{"compound": "gaseous Co(EtCp)F", "system": "name: (ethylcyclopentadienyl)fluorocobalt", "method": "G0W0@ωB97X-D3(BJ)//ωB97X-D3(BJ)", "remark": "not checked against measurements", "negative of the energy of occupied level 25 relative to vacuum, counted from the highest, degenerate levels grouped [eV]": 14.4, "negative of the energy of occupied level 26 relative to vacuum, counted from the highest, degenerate levels grouped [eV]": 14.4, "negative of the energy of occupied level 27 relative to vacuum, counted from the highest, degenerate levels grouped [eV]": 14.5, "negative of the energy of occupied level 28 relative to vacuum, counted from the highest, degenerate levels grouped [eV]": 14.9, "negative of the energy of occupied level 29 relative to vacuum, counted from the highest, degenerate levels grouped [eV]": 15.1, "negative of the energy of occupied level 30 relative to vacuum, counted from the highest, degenerate levels grouped [eV]": 15.5}
{"compound": "hexagonal Ti5Si3", "space_group": "P6_3/mcm", "system": "interstitial vanadium diffusion", "method": "PBEsol on r2SCAN geometries", "remark": "not checked against measurements", "diffusion barrier along [001] [eV]": 0.40, "migration barrier in all three dimensions [eV]": 2.20, "dissolution energy of V at the rate-limiting saddle point (reference: bulk vanadium) [eV]": 2.77}
{"compound": "wurtzite ZnO", "space_group": "P63mc", "system": "Tc on Zn's site, net spin 3 μB at charge +2 and 4 μB at charge +1, in a metastable form at charge +2", "method": "DD-r2SCAN", "remark": "such values missed their lab check", "reorganization energy in charge state +2, from the optimized geometry of charge state +1 [eV]": 1.19, "Huang-Rhys parameter for charge state +2, from the relaxed geometry of charge state +1": 27, "ħω_eff, charge state q = +2, along the +2/+1 configuration coordinate [meV]": 40, "reorganization energy in charge state +1, from the optimized geometry of charge state +2 [eV]": 1.24, "Huang-Rhys parameter for charge state +1, from the relaxed geometry of charge state +2": 31, "ħω_eff, charge state q = +1, along the +2/+1 configuration coordinate [meV]": 37}
{"compound": "BN", "space_group": "F-43m", "system": "C on N's site next to Si on B's site, in its lowest form at each charge", "method": "HSE06", "remark": "not checked against measurements", "lowest principal value of the force dipole tensor at defect charge q = 0 (positive when it dilates the crystal) [eV]": 21.1, "median of the three elastic dipole tensor eigenvalues for the defect with charge 0 (positive when the crystal tends to expand) [eV]": 21.1, "largest eigenvalue of the defect force-dipole tensor at charge 0 (positive when the defect expands the lattice) [eV]": 21.7}
{"compound": "amorphous indium zinc oxide with an atomic In:Zn ratio of 1:3", "system": "O atom (bonded to 2 In and 2 Zn; 3.27 Å from the defect) at interstitial H (charge -1; as a hydroxyl; nearest metals Zn at 2.3 Å, Zn at 2.4 Å, Zn at 2.5 Å, Zn at 2.5 Å and Zn at 2.5 Å)", "method": "r²SCAN", "remark": "such values missed their lab check; a learned potential made the glass; it may ionize in a larger cell; metals trap two of the electrons, and in HSE06 such forms are almost never as stable as charge +1", "¹⁷O C_Q [MHz]": 2.21, "EFG tensor asymmetry": 0.44}
{"compound": "C-type Y2O3", "system": "Si_{Y} defect, 6-fold O-coordinated Y site, mean distance 2.28 Å, total magnetic moment 1 μB for q = +2 and 0 μB for q = +1", "method": "HSE06", "remark": "such values missed their lab check", "reorganization energy in charge state +2, from the optimized geometry of charge state +1 [eV]": 1.05, "Huang-Rhys parameter for charge state +2, from the relaxed geometry of charge state +1": 28, "ħω_eff, charge state q = +2, along the +2/+1 configuration coordinate [meV]": 31, "reorganization energy in charge state +1, from the optimized geometry of charge state +2 [eV]": 1.31, "Huang-Rhys parameter for charge state +1, from the relaxed geometry of charge state +2": 33, "ħω_eff, charge state q = +1, along the +2/+1 configuration coordinate [meV]": 35}
{"compound": "cubic Ni3Al", "space_group": "Pm-3m", "system": "Cl_{i} diffusion, P_HCl = P_H2 = 1 bar, hypothetical dilute solution with compound formation suppressed", "method": "r2SCAN+rVV10 + harmonic transition-state theory on rescaled r2SCAN geometries and vibrations", "remark": "not checked against measurements; run without spin, though r2SCAN would give the crystal moments; the small cell strains the interstitial, raising its energy; the small cell strains the saddle, raising its energy", "log₁₀[Φ/(atoms m⁻¹ s⁻¹)] at 100 °C": -65.8, "log₁₀[Φ/(atoms m⁻¹ s⁻¹)] at 400 °C": -28.6, "log₁₀[Φ/(atoms m⁻¹ s⁻¹)] at 800 °C": -11.3}
{"compound": "reaction Zr(MeCp)(CH3)* → Zr(MeCp)* + CH3* on Si-terminated ZrSi2(021) (axes c < a < b)", "method": "optB88-vdW//rev-vdW-DF2", "remark": "the same calculation in rev-vdW-DF2 missed its lab check", "ETS − EIS, with the adsorbed reactant as initial state [eV]": 0.19}
{"compound": "gas-phase dissociative ionization e⁻ + BMe2(SiMe3) → BMe(SiMe3) + CH3⁺ + 2 e⁻", "method": "PBE0-D3(BJ)//ωB97X-D3(BJ)", "remark": "not checked against measurements", "thermochemical onset at 0 K [eV]": 14.12}
{"compound": "amorphous In-Ga-Zn oxide (In:Ga:Zn = 1:1:2)", "system": "O atom (of a hydroxyl; neighbours In at 2.18 Å (which has 6 O), In at 2.19 Å (6 O); H at 0.970 Å; 0.97 Å from the defect) at interstitial H (charge +1; as a hydroxyl; nearest metals In at 2.7 Å, In at 2.8 Å, Zn at 2.9 Å, Zn at 2.9 Å and Ga at 3.1 Å)", "method": "HSE06 on r2SCAN geometries", "remark": "such values missed their lab check; a learned potential made the glass", "¹⁷O C_Q [MHz]": -6.63, "EFG tensor asymmetry": 0.75}
{"compound": "P_In point defect close to the Al2O3/InP(001) interface, In-terminated on the InP side", "system": "0.9 Å from interface 1 toward the InP bulk, top cation-terminated (001) InP/Al2O3 boundary, bonds to 2 O + 2 P", "method": "HSE06", "remark": "one site in one model; one charge is only metastable; a charge may be bound only by the small cell; this method missed its lab check; includes rebonding", "ε_vert(+1→+2) − E_VBM(InP) [eV]": 0.15, "Franck-Condon relaxation energy in charge state +2 after the vertical transition from +1 [eV]": 1.23, "configuration coordinate displacement ΔQ for the +2/+1 transition [amu^½ Å]": 18.9}
{"compound": "amorphous GeO2 with one added Co atom", "system": "charge: +2, configurational average over supercells", "method": "DD-PBE0 on r2SCAN geometries", "remark": "not checked against measurements; a learned potential made the glass", "effective migration barrier over 10 Å, measured from the lowest site [eV]": 1.49}
{"compound": "hydroxylated α-cristobalite SiO2(101) (single silanols, 4.9 OH/nm²)", "system": "loss peak (mostly the antisymmetric C-H stretch of CH3 bonded to Si) in the infrared difference spectrum (after less before, reacting groups only, field normal to the surface, 20 cm-1 line width) of the step O-SiMe3* + HfCl4 → O-HfCl3* + SiMe3Cl (earlier: SiMe3(NMe2) binds at O-H and loses NMe2 as HNMe2), 1.6 nm² surface cell", "method": "r2SCAN+rVV10", "remark": "not checked against measurements; the product may have lower forms", "equivalent single-line IR intensity of the bleach (peak-height basis, per cell) [km/mol]": 16}
{"compound": "V_O in a-In-Sn-O (In:Sn = 1:1)", "system": "Fermi level at the conduction band edge, relative to ½O2", "method": "HSE06", "remark": "a learned potential made the glass; not checked against measurements", "σ(E_f) over sites, q = +2 [eV]": 0.70}
{"compound": "a-MgAl2O4", "system": "one He atom", "method": "transition-state theory on r2SCAN on r2SCAN+rVV10 geometries", "remark": "not checked against measurements; a learned potential made the glass; uncertain by an order of magnitude or more; a real film may be far more permeable", "log10 permeability in mol/(m s Pa) at 25 °C (dilute-gas limit, median of 5 cells)": -41.5, "log10 permeability in mol/(m s Pa) at 200 °C (dilute-gas limit, median of 5 cells)": -31.2, "log10 permeability in mol/(m s Pa) at 400 °C (dilute-gas limit, median of 5 cells)": -26.0}
{"compound": "Tl-substituted GaP (F-43m, 3.12% Tl occupancy on the Ga site, 7.7×10²⁰ cm⁻³)", "system": "neutral dopants arranged periodically, fixed undoped r2SCAN cell, without spin-orbit interaction", "method": "r²SCAN", "remark": "not checked against measurements", "energy of the L-point electron valley measured from the conduction-band edge, without doping [eV]": 0.184, "change in L-valley energy upon doping, measured from the conduction band edge [eV]": -0.007, "Γ-valley energy relative to the conduction band minimum in the undoped host [eV]": 0.486, "Γ-valley energy relative to the conduction band edge (doped minus undoped) [eV]": -0.028}